{"compound": "monoclinic SnZn3TeSe3", "space_group": "Pm", "method": "DFT (PBEsol)", "electron band mass [m0]": 0.27}